DFT results

GaCuAg4As (P4/mmm) (keeping the Pd4CuGaAs lattice) was studied in HISS+SOC, where its DOS near E$_{F}$ (about ±0.2 eV) equals 0.233 states/eV per atom.
TiCr$_{5}$ (C2/m) (ε$_{biax}$ = -2.4% in the (010) plane) was studied in TASK, where its DOS near E$_{F}$ (about ±0.2 eV) equals 0.599 states/eV per atom.
Within r²SCAN, CaCu$_{2}$Zn$_{2}$ (I4/mmm) is found to have a DOS near E$_{F}$ (about ±0.2 eV) of 0.396 states/eV per atom, an orientationally averaged unscreened plasma frequency of 6.789 eV, an intraband plasma energy for polarisation parallel to the basal plane of 7.237 eV, a bare c-axis plasma frequency ω$_{p}$,c of 5.789 eV, a (ρλ)_avg over directions of 9.869 10⁻¹⁶ Ω m² and an in-plane ρλ product of 8.751 10⁻¹⁶ Ω m².
TiIrGeSi (P4mm) was studied in vdW-DF2, where its DOS near E$_{F}$ (about ±0.2 eV) equals 0.605 states/eV per atom and its mean magnitude of the group velocity on the Fermi surface equals 3.398 10⁵ m/s.
Within HSE06+D3(BJ), Mo$_{2}$SeTe$_{3}$ (Pm) (ε_[100] = +3%, uniaxial) is found to have a DOS near E$_{F}$ (about ±0.2 eV) of 0.240 states/eV per atom, an E$_{strain}$ of 9.007 meV per atom and a stress along the uniaxial loading direction (positive for tension) of 4.278 GPa.
Sn$_{2}$Pb$_{2}$CGe$_{3}$ (Pmm2) was studied in HSE06, where its DOS near E$_{F}$ (about ±0.2 eV) equals 0.117 states/eV per atom.
Ga$_{4}$BP$_{4}$Sb (R3m) (under an applied pressure of 6 GPa) was studied in HSE12s, where its DOS near E$_{F}$ (about ±0.2 eV) equals 0.085 states/eV per atom.
Within WC, ScPtPdIn (F$\bar{4}$3m) (ε$_{biax}$ = -3.6% in the (111) plane) is found to have a DOS near E$_{F}$ (about ±0.2 eV) of 0.466 states/eV per atom and a mean magnitude of the group velocity on the Fermi surface of 6.650 10⁵ m/s.
Within HSE03, Bi$_{2}$O$_{2}$Te (bismuth oxytelluride) (I4/mmm) (ε_[001] = +3%, uniaxial) is found to have a DOS near E$_{F}$ (about ±0.2 eV) of 0.047 states/eV per atom, an E$_{strain}$ of 4.851 meV per atom and a stress along the uniaxial loading direction (positive for tension) of 2.557 GPa.
Within rVV10, HgGaSSe (R3m) is found to have a DOS near E$_{F}$ (about ±0.2 eV) of 0.625 states/eV per atom.
CuPtAl$_{2}$ (Pmmm) was studied in HSE06, where its DOS near E$_{F}$ (about ±0.2 eV) equals 0.188 states/eV per atom and its mean magnitude of the group velocity on the Fermi surface equals 10.54 10⁵ m/s.
Zr2InC (R3m) was studied in HSEsol, where its DOS near E$_{F}$ (about ±0.2 eV) equals 0.207 states/eV per atom and its mean magnitude of the group velocity on the Fermi surface equals 6.784 10⁵ m/s.
Within LDA, Fe$_{2}$CoIr$_{6}$ (P$\bar{3}$1m) (ε$_{biax}$ = +4.5% in the (0001) plane) is found to have a DOS near E$_{F}$ (about ±0.2 eV) of 1.166 states/eV per atom, a DOS spin polarization near E$_{F}$ of -10.32 %, a largest atomic spin magnetic moment of 2.359 μB, an E$_{strain}$ of 103.8 meV per atom and an average of the two in-plane principal stresses (tension taken as positive) of 25.68 GPa.
LaScNi2Al4 (Amm2) was studied in LDA, where its DOS near E$_{F}$ (about ±0.2 eV) equals 0.638 states/eV per atom.
Within HSE06, CoNiCu2 (I-4m2) (remark: doubtful: the cells may be in different spin or electronic states, so their differences needn't come from the stated change) is found to have a DOS near E$_{F}$ (about ±0.2 eV) of 0.311 states/eV per atom and a DOS spin polarization near E$_{F}$ of -26.73 %.
A15 V$_{3}$Ge (uniaxially strained by -1.5% along [001], zero transverse strain) was studied in TM, where its DOS near E$_{F}$ (about ±0.2 eV) equals 1.468 states/eV per atom, its E$_{strain}$ equals 3.804 meV per atom and its stress along the uniaxial loading direction (positive for tension) equals -6.148 GPa.
TaCu (Pnma) (at the lattice parameters of TaIr) was studied in HSE06, where its DOS near E$_{F}$ (about ±0.2 eV) equals 0.512 states/eV per atom.
Within MVS, ZrTiCo$_{2}$Cu$_{2}$In$_{2}$ (P$\bar{4}$m2) is found to have a DOS near E$_{F}$ (about ±0.2 eV) of 0.892 states/eV per atom.
Si$_{3}$CSn$_{2}$ (Imm2) (ε$_{biax}$ = -1.5% in the (100) plane) was studied in r²SCAN, where its DOS near E$_{F}$ (about ±0.2 eV) equals 0.098 states/eV per atom, its E$_{strain}$ equals 5.443 meV per atom and its average of the two in-plane principal stresses (tension taken as positive) equals -2.976 GPa.
Within r²SCAN, Ca2Pd2Si (Immm) (on the lattice of La2Pd2Si) (remark: doubtful) is found to have a DOS near E$_{F}$ (about ±0.2 eV) of 0.508 states/eV per atom.
TaHf2S2Se4 (P3m1) was studied in r2SCAN+rVV10, where its DOS near E$_{F}$ (about ±0.2 eV) equals 0.291 states/eV per atom.
Within PBEsol, Au2In (I4/mmm) is found to have a DOS near E$_{F}$ (about ±0.2 eV) of 0.325 states/eV per atom, a mean magnitude of the group velocity on the Fermi surface of 11.05 10⁵ m/s, a VRH shear modulus G of 18.97 GPa, a Hill Young's modulus E$_{H}$ of 53.92 GPa, an elastic stiffness coefficient c$_{11}$ of 115.1 GPa and an elastic stiffness coefficient c$_{12}$ of 99.17 GPa.
TaMoAu$_{2}$ (Pmmm) (at the lattice parameters of TaMoIr$_{2}$) was studied in LDA, where its DOS near E$_{F}$ (about ±0.2 eV) equals 0.923 states/eV per atom and its mean magnitude of the group velocity on the Fermi surface equals 3.669 10⁵ m/s.
Within LDA, HfTiAu$_{2}$ (P4mm) (under an applied pressure of 7.5 GPa) is found to have a DOS near E$_{F}$ (about ±0.2 eV) of 0.487 states/eV per atom and a mean magnitude of the group velocity on the Fermi surface of 4.594 10⁵ m/s.
211 MAX phase Zr$_{2}$AlC was studied in AM05, where its DOS near E$_{F}$ (about ±0.2 eV) equals 0.335 states/eV per atom.
Tl$_{2}$Te (dithallium telluride) (C2/m) (at the lattice parameters of In$_{2}$Te) was studied in r²SCAN, where its DOS near E$_{F}$ (about ±0.2 eV) equals 0.191 states/eV per atom.
Within r²SCAN, TiIr$_{2}$In (I4/mmm) (at the lattice parameters of HfIr$_{2}$In) is found to have a DOS near E$_{F}$ (about ±0.2 eV) of 0.285 states/eV per atom, a mean magnitude of the group velocity on the Fermi surface of 6.871 10⁵ m/s, a bare c-axis plasma frequency ω$_{p}$,c of 7.592 eV and a ρλ along the c-axis of 6.191 10⁻¹⁶ Ω m².
Within HSE06, BaPdInSn$_{2}$ (I4mm) is found to have a DOS near E$_{F}$ (about ±0.2 eV) of 0.313 states/eV per atom.
SnSe (tin monoselenide) (Fmm2) was studied in vdW-DF3-opt2 (remark: doubtful), where its DOS near E$_{F}$ (about ±0.2 eV) equals 0.088 states/eV per atom.
NbMo2Se2Te4 (P3m1) (at 3 GPa) was studied in rVV10, where its DOS near E$_{F}$ (about ±0.2 eV) equals 0.465 states/eV per atom.
CuAg$_{3}$ (P$\bar{6}$m2) was studied in r²SCAN, where its DOS near E$_{F}$ (about ±0.2 eV) equals 0.278 states/eV per atom, its orientationally averaged unscreened plasma frequency equals 8.886 eV, its intraband plasma energy for polarisation parallel to the basal plane equals 8.938 eV, its bare c-axis plasma frequency ω$_{p}$,c equals 8.780 eV, its (ρλ)_avg over directions equals 8.318 10⁻¹⁶ Ω m² and its in-plane ρλ product equals 8.015 10⁻¹⁶ Ω m².
Within SCAN, Cu2NiO2 (P-3m1) is found to have a DOS near E$_{F}$ (about ±0.2 eV) of 0.430 states/eV per atom, a DOS spin polarization near E$_{F}$ of 67.23 % and a largest atomic spin magnetic moment of 1.433 μB.